| Compound | Symmetry | experiment | Functional | Remark | Result |
|---|---|---|---|---|---|
| monoclinic Rb3Tl3CrBr8 | C2/m | - | r²SCAN+U+rVV10 | - | energy above the convex hull 59 meV/atom; crystallographic density Dx 4.45 g/cm^3; formation energy E_f calculated with spin–orbit coupling (SOC) -1.285 eV/atom |
| tetragonal SrIrPdGe2 | I-4m2 | - | r2SCAN | - | mean Bader basin volume V_Bader of Sr 17.9 Å3; mean Bader basin volume V_Bader of Ir 23.1 Å3; mean Bader basin volume V_Bader of Pd 19.2 Å3; mean Bader basin volume V_Bader of Ge 18.5 Å3 |
| La3Rh2AgIn3 | P-62m | - | r2SCAN | - | cell volume per atom 24.0 Å3/atom |
| tetragonal Ag4SnF10 | I4/m | - | HSE06 | - | maximum magnitude of the atomic-sphere moment μ(Ag) 0.35 Bohr magnetons; maximum magnitude of the atomic-sphere moment μ(F) 0.19 Bohr magnetons |
| orthorhombic VRhIrPt | Pmmm | - | r2SCAN | - | CIE 1976 lightness 87; CIELAB a* 0.00; CIE 1976 b* coordinate -1; C* value in CIELAB color space 1 |
| Y2NiAs2 | P63/mmc | - | r2SCAN | - | G 54.5 GPa; modulus of elasticity 139 GPa; Poisson's ratio (μ) 0.27; crystallographic density Dx 6.22 g/cm^3; B 100 GPa; universal anisotropy index A^U 0.15 |
| cubic LiCu3HfSe4 | P-43m | - | HSE06 | - | calculated band gap Eg 2.75 eV |
| hexagonal Na3La9O3(BO3)8 | P-62m | - | r2SCAN | - | hole eff. mass (ab plane) 1.9 m₀ |
| tetragonal Ti4CoNi | P4/mcc | - | r2SCAN | - | density of states at the Fermi level 1.15 per eV per atom |
| tetragonal Mg2Pt3CuSi4 | P-4m2 | - | r2SCAN | - | density of states at the Fermi level with spin-orbit coupling 0.41 per eV per atom; cohesive energy with SOC 4.66 eV/atom |
| Ca4RhIr | C2/c | - | r2SCAN | - | main component Vzz of the EFG tensor at Rh -8.66 ×10²¹ V/m²; EFG asymmetry parameter η at the Rh site 0.23 |
| rhombohedral Y8P3Te3Se | R-3m | - | r²SCAN+rVV10 | - | bulk modulus B 73 GPa |
| monoclinic Pd2GaAl | P2_1 | - | r2SCAN | - | mean ε2 over 800–2500 nm (interband only, no Drude term) 32 |
| monoclinic Rb2Pb3Br8 | C2/m | - | r²SCAN shifted to the HSE06 gap + spin-orbit coupling | - | direct-transition absorption onset at α = 1 × 10⁴ cm⁻¹ 3.52 eV; calculated absorption onset energy minus bandgap 0.16 eV; direct-transition absorption onset at α = 10 × 10⁴ cm⁻¹ 3.76 eV; α at 589 nm (direct transitions only) 0.00 per μm; ideal solar cell efficiency for a 0.5 μm thick absorber with direct absorption only 1.2 % |
| Ba2Fe4AsP3 | Amm2 | - | r2SCAN | - | G 42.7 GPa; modulus of elasticity 105 GPa; Poisson's ratio (μ) 0.22; crystallographic density Dx 5.56 g/cm^3; B 62.7 GPa; universal anisotropy index A^U 0.25 |
| scheelite-type RbTcO4 | I4_1/a | - | r2SCAN | - | ΔE(VB1–VB2) 0.00 eV |
| C4H8N10O6 | P21/c | - | r²SCAN+rVV10 | - | 2p orbital population per C atom (occupied states) 1.9; VBM-referenced center of mass of the occupied C 2p partial DOS -6.14 eV; 1s orbital population per H atom (occupied states) 0.4; VBM-referenced center of mass of the occupied H 1s partial DOS -8.08 eV; 2p orbital population per O atom (occupied states) 4.6; VBM-referenced center of mass of the occupied O 2p partial DOS -3.58 eV |
| C5H5CdIN6O | P21/c | - | r²SCAN+rVV10 shifted to the HSE06 gap | - | long-wavelength refractive index 1.77; high-frequency dielectric constant ε∞ 3.14; RI at 589 nm 1.83; long-wavelength birefringence 0.233; birefringence Δn at 589 nm 0.272; νd 18 |
| monoclinic V(SeO3)2 | P2_1/c | - | r²SCAN+U | - | cell volume per atom 15.0 Å3/atom |
| orthorhombic Sr5Ca5Bi6 | Amm2 | - | r²SCAN+rVV10 | - | Ca–Bi nearest-neighbor distance 3.19 Å; Sr–Bi nearest-neighbor distance 3.26 Å |
| triclinic C22H24N6O12Zn2 | P-1 | - | r²SCAN+rVV10 | - | effective mass of holes at 9° to the ac-plane normal 19 m₀; hole mass 7° off the ab-plane normal 42 m₀ |
| orthorhombic Ba2AgPaS5 | Cmc2_1 | - | r²SCAN+rVV10 | - | VBM-referenced center of mass of the occupied Pa 5f partial DOS -1.84 eV; 3p orbital population per S atom (occupied states) 4.8; VBM-referenced center of mass of the occupied S 3p partial DOS -2.36 eV |
| triclinic La3Ni2Ru4 | P-1 | - | r2SCAN | - | Fermi-level DOS projected onto La 5d orbitals (per eV per La atom) 0.26; Fermi-level DOS projected onto La 4f orbitals (per eV per La atom) 0.056; Fermi-level DOS projected onto Ni 3d orbitals (per eV per Ni atom) 0.52; Fermi-level DOS projected onto Ru 4d orbitals (per eV per Ru atom) 0.92 |
| orthorhombic BaVS3 | Cmc2_1 | BaVS3 (hexagonal, P63/mmc): density = 4.28 g/cm³ (X-ray diffraction) | r2SCAN | elastically unstable | crystallographic density Dx 4.05 g/cm^3 |